Simulation summary

Within PBEsol, Zr2As2S [P63/mmc] is found to have a density of 5.654 g/cm³, a mean distance to the nearest neighbour of 2.630 Å, a lattice constant a of 3.690 Å, a lattice constant c of 18.15 Å and a mean distance from the As site to its 4 nearest neighbours of 2.809 Å.
Within PBEsol, MnZn [Pm-3m, cubic] (+2% (110) biaxial strain) is found to have a density of 7.639 g/cm³, a mean distance to the nearest neighbour of 2.545 Å, a shortest distance from Zn to its first shell of neighbours of 2.545 Å, a longest distance from Zn to its first shell of neighbours of 2.597 Å and a strain normal to the (110) plane of -1.121 %.
Within PBEsol, InAlGe [P63/mmc, hexagonal] (P = 8 GPa) is found to have a density of 6.483 g/cm³, a mean distance to the nearest neighbour of 2.767 Å, a shortest distance from Ge to its first shell of neighbours of 2.700 Å, a longest distance from Ge to its first shell of neighbours of 2.700 Å and a change in volume of -16.95 %.
Within r2SCAN, LaLuAl2O6 [Pm, monoclinic] is found to have a density of 6.369 g/cm³, a mean distance to the nearest neighbour of 1.939 Å, a lattice constant a of 5.879 Å, a lattice constant b of 3.266 Å, a lattice constant c of 6.350 Å and a β of the conventional cell of 97.33 °.